Formula; System; Method; Remark; Result
otherwise H-covered Si(001)-2×1; reaction Ga(CH3)3(g) → Ga(CH3)2* + CH3* (dissociative adsorption) at neighbouring atoms of two dimers in one row (bare Si and bare Si), 2.36 nm² cell; HSE06-D3(BJ)//r2SCAN+rVV10; not checked against measurements; "adsorption energy before reaction (negative if bound) -0.82 eV; reaction energy (from the separated reactants to the product) -3.16 eV"
amorphous In-Ga oxide (In:Ga = 1:2); "In atom (with a share of the trapped electrons; neighbours O at 2.12, 2.14, 2.14, 2.15 and 2.40 Å; nearest metal Ga at 2.68 Å; 2.22 Å from the defect) at an O vacancy (charge 0; the missing O was bonded to 1 In and 2 Ga; nearest metals Ga at 1.2 Å, In at 2.2 Å, Ga at 2.6 Å, Ga at 2.8 Å and Ga at 3.5 Å)"; r2SCAN meta-GGA; "such values missed their lab check, which had only other elements; a learned potential made the glass"; "quadrupole coupling C_Q of ¹¹⁵In 190 MHz; field-gradient asymmetry η 0.49"